CrRu3Si4 [R3] by PET-OMat-S (machine-learned potential) -> VRH shear modulus G 92.96 GPa, Young's modulus E in the Hill approximation 240.2 GPa, C$_{11}$ 348.9 GPa, C$_{12}$ 135.6 GPa, C$_{13}$ 106.2 GPa, C$_{33}$ 339.4 GPa
YSc6InN8 [C2/m] by PET-OMAD-S (machine-learned potential) -> VRH shear modulus G 137.6 GPa, Young's modulus E in the Hill approximation 333.2 GPa, Poisson's ratio (Voigt–Reuss–Hill average) 0.211, longitudinal wave speed c$_L$ in a polycrystal 8.518 km/s, polycrystalline transverse sound velocity 5.155 km/s, Debye temperature from elastic constants 746.4 K